First-principles data

## a-InGaZnO4 at a low density of 5.53 g/cm³, Zn atom (bonded to 4 O; 2.74 Å from the defect) at interstitial H (charge -1; as a hydroxyl; nearest metals Ga at 2.3 Å, Zn at 2.4 Å, Zn at 2.7 Å, Ga at 2.8 Å and In at 2.9 Å)
LAK on r²SCAN geometries results
remark: such values missed their lab check; a learned potential made the glass; metals trap two of the electrons, and in HSE06 such forms are almost never as stable as charge +1; the sign means little, as η is near 1
nuclear quadrupole coupling constant C_Q of ⁶⁷Zn: -14.1 MHz